Computed values

crystal & system & theory & remark & ionisation energy (from the bulk band edge, polarization's positive face) [eV] & ionisation energy (from the bulk band edge, polarization's negative face) [eV] \\
\hline
free-standing (101) slab of polar orthorhombic (Pca21) Hf$_{0.5}$Zr$_{0.5}$O$_2$ with 8 cation layers & unpassivated surfaces, +3% equibiaxial strain, polar direction c, Hf and Zr ordered in alternate layers & r²SCAN+rVV10 & the same calculation in HSE06 missed its lab check; it may have no barrier to the lower form; only metastable; the k-mesh can miss a band edge & 5.87 & 6.94 \\